[r2SCAN+U] NiPtF6 [R-3, rhombohedral]: mean Ni Bader volume = 8.6 Å^3, mean Pt Bader volume = 12.1 Å^3, mean F Bader volume = 12.5 Å^3
[DFT (r2SCAN)] Zr2NbRu5Si2 [P4/mbm, tetragonal]: mean Zr Bader volume = 13.2 Å^3, mean Nb Bader volume = 13.4 Å^3, mean Ru Bader volume = 18.8 Å^3, mean Si Bader volume = 10.2 Å^3
[DFT (r2SCAN)] Sc2HfZrN4 [P2/m, monoclinic]: mean Sc Bader volume = 8.9 Å^3, mean Hf Bader volume = 10.9 Å^3, mean Zr Bader volume = 11.1 Å^3, mean N Bader volume = 13.2 Å^3
[DFT (r2SCAN)] SrNi9Zn4 [I4/mcm, tetragonal]: mean Sr Bader volume = 17.4 Å^3, mean Ni Bader volume = 12.9 Å^3, mean Zn Bader volume = 12.7 Å^3
[r2SCAN+U] CaNiSi2O6 clinopyroxene: mean Ca Bader volume = 11.6 Å^3, mean Ni Bader volume = 8.7 Å^3, mean Si Bader volume = 2.8 Å^3, mean O Bader volume = 13.9 Å^3
[DFT (r2SCAN)] Mo3NiRh4 [I4/mmm, tetragonal]: mean Mo Bader volume = 13.2 Å^3, mean Ni Bader volume = 11.1 Å^3, mean Rh Bader volume = 15.2 Å^3
[DFT (r2SCAN)] orthorhombic TbPdAl: mean Tb Bader volume = 17.5 Å^3, mean Pd Bader volume = 29.1 Å^3, mean Al Bader volume = 12.8 Å^3
[DFT (r2SCAN)] Ta2CoRhSn2 [Pm]: mean Ta Bader volume = 16.0 Å^3, mean Co Bader volume = 15.8 Å^3, mean Rh Bader volume = 21.0 Å^3, mean Sn Bader volume = 20.7 Å^3
[r2SCAN+U] BaPu2Cl8 [Cm, monoclinic]: mean Ba Bader volume = 27.4 Å^3, mean Pu Bader volume = 19.7 Å^3, mean Cl Bader volume = 27.9 Å^3
[DFT (r2SCAN)] Ce2O(AsO4)2 [Cmce, orthorhombic]: mean Ce Bader volume = 15.7 Å^3, mean As Bader volume = 8.1 Å^3, mean O Bader volume = 17.5 Å^3
[DFT (r2SCAN)] Y4Ni6Al23 [C2/m, monoclinic]: mean Y Bader volume = 15.7 Å^3, mean Ni Bader volume = 28.4 Å^3, mean Al Bader volume = 13.1 Å^3
[DFT (r2SCAN)] Mg4Pd2CuAg [R-3m, rhombohedral]: mean Mg Bader volume = 5.8 Å^3, mean Pd Bader volume = 28.9 Å^3, mean Cu Bader volume = 22.6 Å^3, mean Ag Bader volume = 25.7 Å^3
[DFT (r2SCAN)] Hf2ZrCo2Pd2As4 [Pm, monoclinic]: mean Hf Bader volume = 13.8 Å^3, mean Zr Bader volume = 13.5 Å^3, mean Co Bader volume = 12.6 Å^3, mean Pd Bader volume = 18.5 Å^3, mean As Bader volume = 20.5 Å^3
[DFT (r2SCAN)] CoIr5Al6 [Cmmm, orthorhombic]: mean Co Bader volume = 14.9 Å^3, mean Ir Bader volume = 23.5 Å^3, mean Al Bader volume = 4.3 Å^3
[DFT (r2SCAN)] TaW [C2/m, monoclinic]: mean Ta Bader volume = 15.8 Å^3, mean W Bader volume = 17.9 Å^3
[DFT (r2SCAN)] Sc5Pd6Al [Immm, orthorhombic]: mean Sc Bader volume = 10.6 Å^3, mean Pd Bader volume = 23.8 Å^3, mean Al Bader volume = 10.7 Å^3
[DFT (r2SCAN)] NaCrP2S7 [C2, monoclinic]: mean Na Bader volume = 11.4 Å^3, mean Cr Bader volume = 9.9 Å^3, mean P Bader volume = 10.2 Å^3, mean S Bader volume = 29.9 Å^3
[DFT (r2SCAN)] Sr4Pt2Cu [R-3m, rhombohedral]: mean Sr Bader volume = 21.1 Å^3, mean Pt Bader volume = 44.1 Å^3, mean Cu Bader volume = 26.4 Å^3
[DFT (r2SCAN)] La3Ir3O11 [Pn-3, cubic]: mean La Bader volume = 17.9 Å^3, mean Ir Bader volume = 11.8 Å^3, mean O Bader volume = 11.4 Å^3
[r2SCAN+rVV10] C12H5Cl2N5O7 [P-1]: mean C Bader volume = 9.4 Å^3, mean H Bader volume = 5.1 Å^3, mean O Bader volume = 15.5 Å^3, mean N Bader volume = 8.0 Å^3, mean Cl Bader volume = 27.9 Å^3
[DFT (r2SCAN)] Mo3Cr [Cmmm, orthorhombic]: mean Mo Bader volume = 15.8 Å^3, mean Cr Bader volume = 12.6 Å^3
[r2SCAN+rVV10] CsLiNp2Te4 [Cmcm]: mean Cs Bader volume = 37.9 Å^3, mean Li Bader volume = 3.8 Å^3, mean Np Bader volume = 24.5 Å^3, mean Te Bader volume = 48.7 Å^3
[r2SCAN+rVV10] Cd4TeSe3 [P-43m, cubic]: mean Cd Bader volume = 22.8 Å^3, mean Te Bader volume = 42.7 Å^3, mean Se Bader volume = 35.1 Å^3
[DFT (r2SCAN)] BaNiSc2S4 [Cmcm, orthorhombic]: mean Ba Bader volume = 24.1 Å^3, mean Ni Bader volume = 12.5 Å^3, mean Sc Bader volume = 10.6 Å^3, mean S Bader volume = 25.7 Å^3
[r2SCAN+U] SrLaCuGaO5 [Cc, monoclinic]: mean Sr Bader volume = 16.5 Å^3, mean La Bader volume = 18.0 Å^3, mean Cu Bader volume = 8.9 Å^3, mean Ga Bader volume = 9.4 Å^3, mean O Bader volume = 14.0 Å^3
[DFT (r2SCAN)] antiperovskite Y3TlC [Pm-3m, cubic]: mean Y Bader volume = 17.2 Å^3, mean Tl Bader volume = 47.1 Å^3, mean C Bader volume = 19.8 Å^3
[DFT (r2SCAN)] SrAu6Zn [P4/mmm]: mean Sr Bader volume = 18.2 Å^3, mean Au Bader volume = 22.8 Å^3, mean Zn Bader volume = 11.1 Å^3
[DFT (r2SCAN)] Hf2AgZn [P4mm, tetragonal]: mean Hf Bader volume = 18.3 Å^3, mean Ag Bader volume = 20.6 Å^3, mean Zn Bader volume = 16.7 Å^3
[DFT (r2SCAN)] FeNiIr [Imm2]: mean Fe Bader volume = 9.8 Å^3, mean Ni Bader volume = 10.6 Å^3, mean Ir Bader volume = 16.7 Å^3
[DFT (r2SCAN)] TaGa2 [I41/amd, tetragonal]: mean Ta Bader volume = 16.1 Å^3, mean Ga Bader volume = 15.9 Å^3
[DFT (r2SCAN)] K3Ca2RhO6 [C2/m, monoclinic]: mean K Bader volume = 17.7 Å^3, mean Ca Bader volume = 11.7 Å^3, mean Rh Bader volume = 10.9 Å^3, mean O Bader volume = 14.6 Å^3
[DFT (r2SCAN)] Sc8As3SeS4 [R-3m]: mean Sc Bader volume = 11.0 Å^3, mean As Bader volume = 28.8 Å^3, mean Se Bader volume = 28.3 Å^3, mean S Bader volume = 25.7 Å^3